First-principles data

LDA run on YTaO4 (P21), (100) surface, 15.3 Å film finished: ionization energy = 7.1 eV
PET-MAD-S 1.6 (machine-learned potential) run on W3VS8 (Pmm2), neutral S vacancy (site 4 of 4), 24-atom cell, from the pure elements (remark: doubtful: it includes the strain energy of another functional's geometry) finished: formation enthalpy = 3.4 eV
SevenNet-l3i5 (machine-learned potential) run on GaZnAlO4 (#160), neutral O vacancy defect (Vac_O) (next to 1 Ga and 3 Zn), 28-atom cell, μ_i = μ_i(pure element) finished: formation enthalpy = 3.5 eV
PBE0@PBE run on β-Ge3N4 (0001), film thickness 4.7 Å finished: computed min. direct gap = 1.995 eV
r2SCAN run on SnGe4 (#12), neutral Sn-on-Ge antisite defect (Sn_Ge) (site 2 of 4), 30-atom supercell finished: electronic density of states near the Fermi level (within about 0.4 eV) = 0.032 states/eV per atom
PBE+D3(BJ) run on 2H-SnS2 (P-3m1) finished: volume = 23 Å³ per atom
PBE run on Hf3Sb (#194) finished: formation enthalpy = -0.2 eV atom⁻¹
PBEsol run on AgPS3 (#12) finished: electron effective mass = 1.47 m_0